{"compound": "Bi2Te3", "space_group": "Fd-3m", "method": "r2SCAN+rVV10", "magnetic moment [μB per atom]": 0.00}
{"compound": "AlMg2NaO4", "space_group": "Pmn21", "method": "HSE06 hybrid DFT", "magnetic moment [μB per atom]": 0.00}
{"compound": "F6OPb2Ti", "space_group": "P1", "method": "r2SCAN meta-GGA", "magnetic moment [μB per atom]": 0.00}
{"compound": "MgMn4Ta4Nb4O24", "space_group": "P1", "method": "HSE06 hybrid DFT", "magnetic moment [μB per atom]": 0.00}
{"compound": "CuGaSi2O6", "space_group": "C2/c", "method": "HSE06 hybrid DFT", "magnetic moment [μB per atom]": 0.00}
{"compound": "ordered Mg0.75Zn0.25O", "space_group": "Cm", "method": "r2SCAN meta-GGA", "magnetic moment [μB per atom]": 0.00}
{"compound": "AcO", "space_group": "P3m1", "method": "r2SCAN+rVV10", "remark": "the magnetic order is undecided", "magnetic moment [μB per atom]": 0.04}
{"compound": "Al18Ga4Mg2Na2NiO41Ti2", "space_group": "C2/m", "method": "r2SCAN meta-GGA", "magnetic moment [μB per atom]": 0.00}
{"compound": "Au2Cs2Cu", "space_group": "Cmce", "method": "r2SCAN+rVV10", "magnetic moment [μB per atom]": 0.00}
{"compound": "Pd8Sn16H", "space_group": "Immm", "method": "r2SCAN meta-GGA", "magnetic moment [μB per atom]": 0.00}
{"compound": "Nb3O10Rb2Sr2", "space_group": "I4/mmm", "method": "r2SCAN+rVV10", "magnetic moment [μB per atom]": 0.00}
{"compound": "LiTb6Mg22", "space_group": "R3m", "method": "r2SCAN meta-GGA", "remark": "4f moments left out", "magnetic moment [μB per atom]": 0.00}
{"compound": "AuC6Ca2", "space_group": "P-3m1", "method": "r2SCAN meta-GGA", "magnetic moment [μB per atom]": 0.00}
{"compound": "Fe2Mn8V9", "space_group": "I4/mmm", "method": "r2SCAN meta-GGA", "magnetic moment [μB per atom]": 0.26}
{"compound": "Fr5SbTe4", "space_group": "P1", "method": "r2SCAN+D4", "magnetic moment [μB per atom]": 0.00}
{"compound": "Au3Sc2GaO6", "space_group": "C2/m", "method": "r2SCAN meta-GGA", "magnetic moment [μB per atom]": 0.00}